First-principles data

| compound | symmetry | method | result |
|---|---|---|---|
| monoclinic GeTe6V | C2/m | r2SCAN+rVV10 | T_ord (mean field) 115 K; Curie-Weiss temperature θCW 95 K; magnon bandwidth 113 meV; maximum spin wave speed c_max 10 km s⁻¹ |
| monoclinic Na3Ca2AuO6 (sodium calcium gold oxide) | C2/m | r2SCAN | formation energy per atom -1.81 eV atom⁻¹ |
| tetragonal Sc-Ti-Ir compound ScTi2Ir3 | P4/mmm | r2SCAN | imaginary part of the interband dielectric function at 0.5 eV 60; imaginary part of the interband dielectric function at 0.75 eV 27; imaginary part of the interband dielectric function at 1 eV 18; imaginary part of the interband dielectric function at 1.25 eV 20; imaginary part of the interband dielectric function at 1.5 eV 21; imaginary part of the interband dielectric function at 2 eV 35 |
| monoclinic Li4InTaO6 (lithium indium tantalum oxide) | C2 | r2SCAN | formation energy per atom -2.41 eV atom⁻¹ |